cadmium bromide, two-dimensional structure, +1.5% biaxial strain in its plane by DFT-PBE (remark: without LO-TO splitting) -> ω_max(Γ) 164 cm⁻¹